Computed values

szomolnokite (FeSO₄·H₂O) (C2/c) by r²SCANh → spin moment of Fe 3.46 μB